Zn3Ti9C2N (space group P-3m1) by HSE06 (remark: doubtful: it includes the strain energy of another functional's geometry) → energy relative to the composition-weighted average of Ti3ZnN and Ti3ZnC in their Pm-3m forms -2.164 meV per atom
Zn3Ti9CN2 (space group P-3m1) by HISS (remark: doubtful: it includes the strain energy of another functional's geometry) → energy relative to the composition-weighted average of Ti3ZnN and Ti3ZnC in their Pm-3m forms -1.085 meV per atom